First-principles data

[r2SCAN meta-GGA] Ca₂LaCu₆ [No. 191]: interband imaginary permittivity ε″ at 0.5 eV = 86, interband imaginary permittivity ε″ at 0.75 eV = 35, interband imaginary permittivity ε″ at 1 eV = 23, interband imaginary permittivity ε″ at 1.25 eV = 21, interband imaginary permittivity ε″ at 1.5 eV = 19, interband imaginary permittivity ε″ at 2 eV = 9.3
[r2SCAN+rVV10] germanium monophosphide [No. 166]: interband imaginary permittivity ε″ at 3 eV = 7.8, interband imaginary permittivity ε″ at 5 eV = 16